Calculations on the reaction W-O + HBr → W-Br + H-O of one molecule with one W-O bond in vitreous WO₃ (at one 1.7 Å bond picked for a low transition state, with the attacked W bonded to 5 O, and the leaving O to 1 W) with r²SCAN+rVV10 (remark: a learned potential made the glass; its cells are open ones, with large voids) yield a ΔZPE of the pre-reaction complex (vs. free molecule + bare glass) of 0.05 eV. Calculations on gaseous PtCp2 (name: bis(cyclopentadienyl)platinum) with ωB97X-D3(BJ) yield a zero-point energy EZP of 4.587 eV.